Computed values

InAlN2 (space group I-42d) / r²SCAN / length of lattice vector a: 4.709 Å / unit-cell edge length c: 9.183 Å / density: 5.540 g/cm³ / mean nearest-neighbor separation: 1.964 Å / shortest In–X distance (X in the first shell): 2.165 Å / longest In–X distance (X = first-shell neighbor): 2.165 Å
ZnCdGa4O8 (space group C2/m) / r²SCAN / length of lattice vector a: 10.25 Å / b-axis length: 6.046 Å / unit-cell edge length c: 5.900 Å / density: 6.411 g/cm³ / mean nearest-neighbor separation: 1.930 Å / lattice parameter β (conventional cell): 124.1 °
Hf6NiGe2 (space group P-62m) / r²SCAN / length of lattice vector a: 7.478 Å / unit-cell edge length c: 3.519 Å / density: 12.42 g/cm³ / mean nearest-neighbor separation: 2.732 Å / shortest Hf–X distance (X in the first shell): 2.566 Å / longest Hf–X distance (X = first-shell neighbor): 3.519 Å
SrO (space group P63/mmc) / r²SCAN / length of lattice vector a: 3.555 Å / unit-cell edge length c: 6.219 Å / density: 5.056 g/cm³ / mean nearest-neighbor separation: 2.575 Å / avg. distance from Sr to its 6 NNs: 2.575 Å [experiment: SrO (Fm-3m): density = 5.04 g/cm³]
RbScTe2 (space group R-3m), under uniaxial strain of -0.5% in the [1-100] direction / r²SCAN / length of lattice vector a: 4.317 Å / unit-cell edge length c: 25.36 Å / density: 4.677 g/cm³ / mean nearest-neighbor separation: 3.128 Å / shortest Te–X distance (X in the first shell): 2.965 Å / longest Te–X distance (X = first-shell neighbor): 2.971 Å
ordered Ge0.5Si0.5O2 (space group Cc) / r²SCAN / length of lattice vector a: 5.067 Å / b-axis length: 8.712 Å / unit-cell edge length c: 8.401 Å / density: 2.952 g/cm³ / mean nearest-neighbor separation: 1.634 Å / lattice parameter β (conventional cell): 91.95 °
Al5PAs2Sb2 (space group Imm2) / r²SCAN / length of lattice vector a: 4.128 Å / b-axis length: 4.129 Å / unit-cell edge length c: 29.15 Å / density: 3.738 g/cm³ / mean nearest-neighbor separation: 2.497 Å
Ga3Al3B2P8 (space group R3m) / r²SCAN / length of lattice vector a: 3.711 Å / unit-cell edge length c: 73.41 Å / density: 3.183 g/cm³ / mean nearest-neighbor separation: 2.218 Å
Sb2S2Se (space group R-3m), under biaxial strain of -2.25% in the (0001) plane / HSE06+D3 / length of lattice vector a: 3.819 Å / unit-cell edge length c: 29.32 Å / density: 5.199 g/cm³ / mean nearest-neighbor separation: 2.692 Å / shortest Se–X distance (X in the first shell): 2.938 Å / longest Se–X distance (X = first-shell neighbor): 2.938 Å
MgCdZnS3 (space group R3m) / r²SCAN / length of lattice vector a: 3.984 Å / unit-cell edge length c: 29.46 Å / density: 3.668 g/cm³ / mean nearest-neighbor separation: 2.410 Å / shortest Cd–X distance (X in the first shell): 2.508 Å / longest Cd–X distance (X = first-shell neighbor): 2.538 Å
KGeP (space group P63mc) / r²SCAN / length of lattice vector a: 3.749 Å / unit-cell edge length c: 12.38 Å / density: 3.144 g/cm³ / mean nearest-neighbor separation: 2.704 Å
TiWN (space group Imma) / r²SCAN / length of lattice vector a: 4.217 Å / b-axis length: 4.283 Å / unit-cell edge length c: 7.940 Å / density: 11.38 g/cm³ / mean nearest-neighbor separation: 2.080 Å